{"formula": "Mg2GaPN4", "sg": "I-4", "xc": "DFT-HSE06", "energy of formation [eV/atom]": -0.87}